Calculated properties

We ran r2SCAN+D3(BJ) on KRb₃SeSO₆ [P3m1] and found that its formation energy is -1.78 eV/atom.
When potassium bismuth sulfide [P3̄m1] is calculated with rMS-RPBEl, the formation energy is -0.69 eV/atom.
When ZnTlInSnP₄ [I4̄] is calculated with hybrid DFT (HSE06), the formation energy is -0.17 eV/atom.
We ran DFT (r2SCAN) on LaGe₅ [Immm] and found that its formation energy is -0.27 eV/atom.
When Mo₂PtRh [I4/mmm] is calculated with optPBE-vdW, the formation energy is -0.25 eV/atom.
We ran DFT (PBEsol) on Li2CdGeSe2Te2 [Fmm2] and found that its formation energy is -0.58 eV/atom.
We ran TPSS on MgCd₂SSe₂ [P3m1] and found that its formation energy is -0.82 eV/atom.
We ran PET-MAD-S 1.6+D3(BJ) (machine-learned potential) on BSeF [P3m1] and found that its formation energy is -1.43 eV/atom.
We ran SevenNet-0 (machine-learned potential) on Cu₂SnTe₃ [Imm2] and found that its formation energy is -0.17 eV/atom. In experiments on Cu2SnTe3 (phase not stated), the formation enthalpy is -118.7 kJ/mol (298 K, EMF).
When Sn₃Si₂ [Imm2] is calculated with DFT (r2SCAN), the formation energy is 0.15 eV/atom.
When Y₆InAgZn₄ [I4/mmm] is calculated with DFT (LDA) (remark: doubtful: it includes the strain energy of another functional's geometry), the formation energy is -0.39 eV/atom.
We ran DFT (r2SCAN) on MgSb2 [I4122] and found that its formation energy is -0.26 eV/atom.
When La₄Sb₃As [Pm3̄m] is calculated with PET-OMAD-S (machine-learned potential), the formation energy is -1.12 eV/atom.
We ran r2SCAN+D3(BJ) on In2Al4P5As [P3m1] and found that its formation energy is -0.57 eV/atom.
We ran DFT (LDA) on Ga₂Al₄N₃As₃ [Pmm2] and found that its formation energy is -0.68 eV/atom.
When HfTiZn4 [Pmmm] is calculated with hybrid DFT (HSE06), the formation energy is -0.18 eV/atom.
We ran r2SCAN+rVV10 on CuGaSn₂O₆ [R3] and found that its formation energy is -1.62 eV/atom.
We ran SCAN+rVV10 on HgSiTe [Pmn21] and found that its formation energy is 0.21 eV/atom.
We ran DFT (LDA) on Be₂HgZnSe₄ [Cm] (remark: doubtful: it includes the strain energy of another functional's geometry) and found that its formation energy is -0.53 eV/atom.
We ran DFT (PBEsol) on Pb₃CdTe₄ [Pmmm] and found that its formation energy is -0.33 eV/atom.
We ran DFT (LDA) on YScSb [P4/nmm] and found that its formation energy is -0.99 eV/atom.
When W₂Ru₆Al₃Ga [I4mm] is calculated with PET-MAD-S 1.6 (machine-learned potential), the formation energy is -0.46 eV/atom.
When Hf₂Zr₄Ni₅Ru [I4mm] is calculated with DFT (r2SCAN), the formation energy is -0.41 eV/atom.
When AuBiOSe [Cmme] is calculated with DFT (r2SCAN), the formation energy is -0.66 eV/atom.